DFT results

compound	symmetry	theory	magnetization M [μB/atom]
PdNi2S4	Fd-3m	r²SCAN	0.04
CeKPo2	R-3m	r2SCAN+rVV10	0.00
Ba2V3F12	P-1	r2SCAN+U	0.41
RhSc2	Fddd	r²SCAN	0.11